First-principles data

* LaTiSbO6 (C2): HSE06 calculated minimum direct band gap 4.82 eV